Q: What does r²SCAN give for tetragonal Rh6IrAl in P4/mmm?
A: The intensity reflection coefficient at 450 nm is 70 %, the intensity reflection coefficient at 550 nm is 77 %, the intensity reflection coefficient at 633 nm is 78 % and the intensity reflection coefficient at 650 nm is 78 %.

Q: What does r²SCAN give for monoclinic La5Pd5Zn2 in C2/m?
A: The intensity reflection coefficient at 450 nm is 43 %, the intensity reflection coefficient at 550 nm is 48 %, the intensity reflection coefficient at 633 nm is 55 % and the intensity reflection coefficient at 650 nm is 56 %.

Q: What does r²SCAN give for tetragonal Ba2CuIn4Ga3 in P-4m2?
A: The intensity reflection coefficient at 450 nm is 60 %, the intensity reflection coefficient at 550 nm is 58 %, the intensity reflection coefficient at 633 nm is 61 % and the intensity reflection coefficient at 650 nm is 61 %.

Task: estimate the r²SCAN result for orthorhombic Ta14WSn in Cmmm.
Answer: intensity reflection coefficient at 450 nm 47 %, intensity reflection coefficient at 550 nm 50 %, intensity reflection coefficient at 633 nm 55 % and intensity reflection coefficient at 650 nm 56 %

Task: estimate the r²SCAN result for orthorhombic Na2PdAuIn4 in Amm2.
Answer: intensity reflection coefficient at 450 nm 62 %, intensity reflection coefficient at 550 nm 63 %, intensity reflection coefficient at 633 nm 65 % and intensity reflection coefficient at 650 nm 66 %

Q: What does r²SCAN give for tetragonal V2CrAl in P4/mmm?
A: The intensity reflection coefficient at 450 nm is 53 %, the intensity reflection coefficient at 550 nm is 56 %, the intensity reflection coefficient at 633 nm is 58 % and the intensity reflection coefficient at 650 nm is 57 %.

Q: What does r²SCAN give for tetragonal Zr4AlAs in P4/mcc?
A: The intensity reflection coefficient at 450 nm is 51 %, the intensity reflection coefficient at 550 nm is 55 %, the intensity reflection coefficient at 633 nm is 55 % and the intensity reflection coefficient at 650 nm is 55 %.

Task: estimate the r²SCAN result for Fe3Co3Ga2 in Pmmm.
Answer: intensity reflection coefficient at 450 nm 51 %, intensity reflection coefficient at 550 nm 55 %, intensity reflection coefficient at 633 nm 57 % and intensity reflection coefficient at 650 nm 57 %

Task: estimate the r²SCAN result for tetragonal YbAg2Si2 in I4/mmm.
Answer: intensity reflection coefficient at 450 nm 41 %, intensity reflection coefficient at 550 nm 42 %, intensity reflection coefficient at 633 nm 44 % and intensity reflection coefficient at 650 nm 44 %

Task: estimate the r²SCAN result for cubic Mn2FeRu in F-43m.
Answer: intensity reflection coefficient at 450 nm 57 %, intensity reflection coefficient at 550 nm 59 %, intensity reflection coefficient at 633 nm 58 % and intensity reflection coefficient at 650 nm 58 %

Task: estimate the r²SCAN result for orthorhombic ZnGa2Sn in Cmcm.
Answer: intensity reflection coefficient at 450 nm 88 %, intensity reflection coefficient at 550 nm 86 %, intensity reflection coefficient at 633 nm 85 % and intensity reflection coefficient at 650 nm 85 %

Task: estimate the r²SCAN result for hexagonal Hf3Au2In3 in P-62m.
Answer: intensity reflection coefficient at 450 nm 52 %, intensity reflection coefficient at 550 nm 50 %, intensity reflection coefficient at 633 nm 60 % and intensity reflection coefficient at 650 nm 61 %

Task: estimate the r²SCAN result for orthorhombic ScMgGa4 in Immm.
Answer: intensity reflection coefficient at 450 nm 64 %, intensity reflection coefficient at 550 nm 64 %, intensity reflection coefficient at 633 nm 64 % and intensity reflection coefficient at 650 nm 64 %

Q: What does r²SCAN give for Pd4AgB in Immm?
A: The intensity reflection coefficient at 450 nm is 57 %, the intensity reflection coefficient at 550 nm is 63 %, the intensity reflection coefficient at 633 nm is 63 % and the intensity reflection coefficient at 650 nm is 63 %.

Q: What does r²SCAN give for monoclinic La4Mg7Ge6 in C2/m?
A: The intensity reflection coefficient at 450 nm is 50 %, the intensity reflection coefficient at 550 nm is 49 %, the intensity reflection coefficient at 633 nm is 50 % and the intensity reflection coefficient at 650 nm is 50 %.

Task: estimate the r²SCAN result for tetragonal LaRh2Zn2 in I4/mmm.
Answer: intensity reflection coefficient at 450 nm 50 %, intensity reflection coefficient at 550 nm 57 %, intensity reflection coefficient at 633 nm 56 % and intensity reflection coefficient at 650 nm 57 %

Q: What does r²SCAN give for tetragonal Sr2Au4Ge3Si in P-4m2?
A: The intensity reflection coefficient at 450 nm is 46 %, the intensity reflection coefficient at 550 nm is 48 %, the intensity reflection coefficient at 633 nm is 56 % and the intensity reflection coefficient at 650 nm is 57 %.

Task: estimate the r²SCAN result for Ba2Pd6AgB in R-3m.
Answer: intensity reflection coefficient at 450 nm 49 %, intensity reflection coefficient at 550 nm 51 %, intensity reflection coefficient at 633 nm 55 % and intensity reflection coefficient at 650 nm 55 %

Q: What does r²SCAN give for orthorhombic Y2Pd4Ga3 in Cmce?
A: The intensity reflection coefficient at 450 nm is 45 %, the intensity reflection coefficient at 550 nm is 53 %, the intensity reflection coefficient at 633 nm is 58 % and the intensity reflection coefficient at 650 nm is 59 %.

Q: What does r²SCAN give for orthorhombic Y3Al2Sn2 in Immm?
A: The intensity reflection coefficient at 450 nm is 46 %, the intensity reflection coefficient at 550 nm is 52 %, the intensity reflection coefficient at 633 nm is 50 % and the intensity reflection coefficient at 650 nm is 49 %.

Task: estimate the r²SCAN result for Mg3Ag2 in I4/mmm.
Answer: intensity reflection coefficient at 450 nm 79 %, intensity reflection coefficient at 550 nm 79 %, intensity reflection coefficient at 633 nm 76 % and intensity reflection coefficient at 650 nm 75 %

Q: What does r²SCAN give for YNi4In in Cmmm?
A: The intensity reflection coefficient at 450 nm is 56 %, the intensity reflection coefficient at 550 nm is 61 %, the intensity reflection coefficient at 633 nm is 65 % and the intensity reflection coefficient at 650 nm is 65 %.

Task: estimate the r²SCAN result for TaMnNiPt in Pmmm.
Answer: intensity reflection coefficient at 450 nm 58 %, intensity reflection coefficient at 550 nm 58 %, intensity reflection coefficient at 633 nm 56 % and intensity reflection coefficient at 650 nm 57 %

Q: What does r²SCAN give for La2AgAl3 in Fmmm?
A: The intensity reflection coefficient at 450 nm is 50 %, the intensity reflection coefficient at 550 nm is 52 %, the intensity reflection coefficient at 633 nm is 51 % and the intensity reflection coefficient at 650 nm is 51 %.

Task: estimate the r²SCAN result for Ba2Au7Zn in P-4m2.
Answer: intensity reflection coefficient at 450 nm 49 %, intensity reflection coefficient at 550 nm 54 %, intensity reflection coefficient at 633 nm 58 % and intensity reflection coefficient at 650 nm 59 %

Q: What does r²SCAN give for ScMgRhGa in F-43m?
A: The intensity reflection coefficient at 450 nm is 39 %, the intensity reflection coefficient at 550 nm is 38 %, the intensity reflection coefficient at 633 nm is 40 % and the intensity reflection coefficient at 650 nm is 49 %.

Task: estimate the r2SCAN+rVV10 result for monoclinic Y6Ge2SiTe3 in C2/m.
Answer: intensity reflection coefficient at 450 nm 34 %, intensity reflection coefficient at 550 nm 35 %, intensity reflection coefficient at 633 nm 39 % and intensity reflection coefficient at 650 nm 39 %

Task: estimate the r2SCAN+rVV10 result for orthorhombic Ca3Sb4 in Cmcm.
Answer: intensity reflection coefficient at 450 nm 52 %, intensity reflection coefficient at 550 nm 53 %, intensity reflection coefficient at 633 nm 51 % and intensity reflection coefficient at 650 nm 50 %

Q: What does r2SCAN+rVV10 give for monoclinic Y6Ge3TeSe2 in C2/m?
A: The intensity reflection coefficient at 450 nm is 34 %, the intensity reflection coefficient at 550 nm is 34 %, the intensity reflection coefficient at 633 nm is 38 % and the intensity reflection coefficient at 650 nm is 39 %.

Q: What does r²SCAN give for rhombohedral V3W3Ge2 in R32?
A: The intensity reflection coefficient at 450 nm is 58 %, the intensity reflection coefficient at 550 nm is 59 %, the intensity reflection coefficient at 633 nm is 60 % and the intensity reflection coefficient at 650 nm is 60 %.

Task: estimate the r²SCAN result for orthorhombic RhUS3 in Pnma.
Answer: intensity reflection coefficient at 450 nm 36 %, intensity reflection coefficient at 550 nm 37 %, intensity reflection coefficient at 633 nm 39 % and intensity reflection coefficient at 650 nm 40 %

Q: What does r²SCAN give for monoclinic RhPd2Bi4 in C2/m?
A: The intensity reflection coefficient at 450 nm is 58 %, the intensity reflection coefficient at 550 nm is 63 %, the intensity reflection coefficient at 633 nm is 67 % and the intensity reflection coefficient at 650 nm is 68 %.